crystal & symmetry & theory & result \\
\hline
BeHCl & C222$_1$, orthorhombic & r2SCAN+rVV10 & theoretical density 1.88 g/cm³; E$_{compound}$ − E$_{competing}$ phases 30 meV/atom; crystal binding energy relative to isolated atoms 3.38 eV atom⁻¹ \\
MnFeVTe$_3$ & R3m, rhombohedral & PBE & theoretical density 6.74 g/cm³; E$_{compound}$ − E$_{competing}$ phases 206 meV/atom; crystal binding energy relative to isolated atoms 3.59 eV atom⁻¹; density of states at the Fermi level 1.31 per eV per atom \\
Nb$_3$Co$_3$Be$_2$P & P$\bar{6}$, hexagonal & r2SCAN & bulk modulus 200 GPa \\
KLiZnCl$_4$ & I222, orthorhombic & r2SCANh & average volume per atom 26.2 Å3/atom \\